Computed values

| Formula | Space group | Case | Functional | Result |
|---|---|---|---|---|
| In7P2AsSb4 | R3m | - | PET-MAD-S 1.6 (machine-learned potential) | C44 19.40 GPa; Poisson's ratio (Hill) 0.305; Vickers hardness predicted by an empirical model 3.337 GPa; longitudinal wave velocity of the polycrystalline aggregate 3.810 km/s; polycrystalline transverse sound velocity 2.018 km/s; θ_D from elastic constants 213.3 K |
| TiY3O | Pm-3m | constrained to the Y3ZrO lattice | DFT-PBEsol | C44 55.00 GPa; max. atomic spin moment m_s 0.667 Bohr magnetons; Poisson's ratio (Hill) 0.255; longitudinal wave velocity of the polycrystalline aggregate 4.804 km/s; polycrystalline transverse sound velocity 2.754 km/s; θ_D from elastic constants 326.8 K |
| Sn8Ru | P-62m | - | PET-OMat-S (machine-learned potential) | C44 16.10 GPa; Poisson's ratio (Hill) 0.428 |
| InPtLi2 | F-43m | - | DFT-PBEsol | C44 48.87 GPa; Poisson's ratio (Hill) 0.365 |
| Al4GaN2As3 | R3m | - | PET-OMat-S (machine-learned potential) | C44 34.44 GPa; Poisson's ratio (Hill) 0.324; Vickers hardness predicted by an empirical model 4.980 GPa; longitudinal wave velocity of the polycrystalline aggregate 5.671 km/s; polycrystalline transverse sound velocity 2.891 km/s; θ_D from elastic constants 367.2 K |
| CrRh6Ag | P4/mmm | - | SevenNet-l3i5 (machine-learned potential) | C44 96.24 GPa; Poisson's ratio (Hill) 0.374; longitudinal wave velocity of the polycrystalline aggregate 5.643 km/s; polycrystalline transverse sound velocity 2.527 km/s; θ_D from elastic constants 348.1 K |
| Sn2LiCa4 | R-3m | - | PET-OMat-S (machine-learned potential) | C44 21.33 GPa; Poisson's ratio (Hill) 0.224; longitudinal wave velocity of the polycrystalline aggregate 4.359 km/s; polycrystalline transverse sound velocity 2.600 km/s; θ_D from elastic constants 272.8 K |
| V3Cr2Al | P4/mmm | - | PET-OMat-S (machine-learned potential) | C44 34.38 GPa; Poisson's ratio (Hill) 0.359; longitudinal wave velocity of the polycrystalline aggregate 6.457 km/s; polycrystalline transverse sound velocity 3.026 km/s; θ_D from elastic constants 430.4 K |